DFT-r2SCAN run on PtPd2Cu9 (space group P4/mmm) finished: a-axis length = 3.680 Å, unit-cell parameter c = 11.05 Å, density = 10.88 g/cm3, mean nearest-neighbour (NN) spacing = 2.601 Å, shortest center-to-vertex distance in the Pd coordination polyhedron = 2.600 Å, longest center-to-vertex distance in the Pd coordination polyhedron = 2.603 Å
DFT-r2SCAN run on CdSnAs2 (space group Ama2), -1.5% biaxial strain in the (001) plane finished: a-axis length = 8.557 Å, cell parameter along the b axis = 8.537 Å, unit-cell parameter c = 12.35 Å, density = 5.608 g/cm3, mean nearest-neighbour (NN) spacing = 2.600 Å, shortest center-to-vertex distance in the Sn coordination polyhedron = 2.535 Å [experiment: unstrained CdSnAs2 (chalcopyrite, I-42d): density 5.71 g/cm³ (298 K)]
DFT-HSE06 run on Na₂InBiI₆ (space group R3) finished: a-axis length = 8.118 Å, unit-cell parameter c = 22.46 Å, density = 4.397 g/cm3, mean nearest-neighbour (NN) spacing = 3.152 Å, shortest center-to-vertex distance in the In coordination polyhedron = 3.416 Å, longest center-to-vertex distance in the In coordination polyhedron = 3.495 Å
DFT-r2SCAN run on Al₃BNP₃ (space group Cm), biaxial ε∥ = -1%, (010) plane finished: a-axis length = 11.56 Å, cell parameter along the b axis = 3.524 Å, unit-cell parameter c = 6.110 Å, density = 2.684 g/cm3, mean nearest-neighbour (NN) spacing = 1.977 Å, shortest center-to-vertex distance in the B coordination polyhedron = 1.607 Å
DFT-r2SCAN run on Ag₂SiTe₃ (space group Imm2), uniaxial [100] strain of -1.5% finished: a-axis length = 4.301 Å, cell parameter along the b axis = 13.08 Å, unit-cell parameter c = 6.466 Å, density = 5.720 g/cm3, mean nearest-neighbour (NN) spacing = 2.609 Å, shortest center-to-vertex distance in the Te coordination polyhedron = 2.495 Å
DFT-r2SCAN run on NbMo2O6 (space group P42/mnm) finished: a-axis length = 4.902 Å, unit-cell parameter c = 8.539 Å, density = 6.163 g/cm3, mean nearest-neighbour (NN) spacing = 1.978 Å, shortest center-to-vertex distance in the O coordination polyhedron = 1.938 Å, longest center-to-vertex distance in the O coordination polyhedron = 2.116 Å
HSE06+D3 run on C₂ZnN₂ (space group I4̄2d), pressurized to 8 GPa finished: a-axis length = 8.560 Å, unit-cell parameter c = 7.402 Å, density = 2.876 g/cm3, mean nearest-neighbour (NN) spacing = 1.308 Å, shortest center-to-vertex distance in the N coordination polyhedron = 1.153 Å, longest center-to-vertex distance in the N coordination polyhedron = 1.153 Å [experiment: C2ZnN2 (C3, cubic, P-43m) at ambient pressure: density 1.852 g/cm³]
DFT-HSE06 run on Sn₂Ge₃SSe₄ (space group R3m) finished: a-axis length = 4.003 Å, unit-cell parameter c = 52.79 Å, density = 5.463 g/cm3, mean nearest-neighbour (NN) spacing = 2.697 Å, shortest center-to-vertex distance in the Se coordination polyhedron = 2.661 Å, longest center-to-vertex distance in the Se coordination polyhedron = 3.081 Å
DFT-r2SCAN run on Ag7In3 (space group C2/m) finished: a-axis length = 15.17 Å, cell parameter along the b axis = 4.245 Å, unit-cell parameter c = 5.935 Å, density = 9.784 g/cm3, mean nearest-neighbour (NN) spacing = 2.917 Å, lattice angle β of the conventional cell = 102.4 degrees
DFT-r2SCAN run on Co₂PtNiSi₄ (space group Amm2) finished: a-axis length = 3.362 Å, cell parameter along the b axis = 5.920 Å, unit-cell parameter c = 9.618 Å, density = 8.396 g/cm3, mean nearest-neighbour (NN) spacing = 2.341 Å
DFT-r2SCAN run on CsCoC4O4 (space group I-4) finished: a-axis length = 8.326 Å, unit-cell parameter c = 5.313 Å, density = 2.740 g/cm3, mean nearest-neighbour (NN) spacing = 1.423 Å
DFT-HSE06 run on Pb₃STeSe (space group C2/m), biaxial ε∥ = +2.4%, (100) plane finished: a-axis length = 22.38 Å, cell parameter along the b axis = 4.503 Å, unit-cell parameter c = 7.809 Å, density = 7.736 g/cm3, mean nearest-neighbour (NN) spacing = 3.036 Å, shortest center-to-vertex distance in the Pb coordination polyhedron = 2.901 Å